Calculated properties

BaZnSbTe4 (P21/c)
functional: DFT-r2SCAN
density: 5.56 g/cm³
energy above competing phases: 36 meV/atom
cohesive energy: 2.95 eV/atom

molybdenum pentoxide (C2/c, #15)
functional: a study of an altermagnet's splitting in HSE06 (with r2SCAN+U's k-mesh correction)
remark: from a coarse k-mesh
mean altermagnetic splitting in HSE06: 0.291 eV

Cu<sub>2</sub>ZrO<sub>3</sub> (P-1, #2)
functional: DFT-r2SCAN
energy of formation: -2.06 eV/atom

Bi<sub>2</sub>SnTe<sub>5</sub> (Pm, #6)
functional: r2SCAN+rVV10
density: 7.20 g/cm³
energy above competing phases: 22 meV/atom
cohesive energy: 2.86 eV/atom
states at Fermi level: 0.01 per eV per atom

MnCoAl (P4mm, #99)
functional: DFT-r2SCAN
remark: the magnetic order is undecided
net moment: 0.00 μB/atom

PbCu<sub>6</sub>O<sub>8</sub> (Fm-3m, #225)
functional: r2SCAN+U+rVV10
net moment: 0.00 μB/atom

WN<sub>2</sub>O<sub>7</sub> (P-1, #2)
functional: r2SCAN+rVV10
net moment: 0.00 μB/atom

BaMgPb (P4/nmm, #129)
functional: DFT-r2SCAN
density: 5.99 g/cm³
energy above competing phases: -88 meV/atom
cohesive energy: 2.83 eV/atom
states at Fermi level: 0.08 per eV per atom